DFT results

With r²SCAN, we obtain for AlSiCN [Pmc21] a formation energy of -0.76 eV/atom.
Calculations on Cd3ZnS4 [P-43m] with r²SCAN yield a formation energy of -0.84 eV/atom.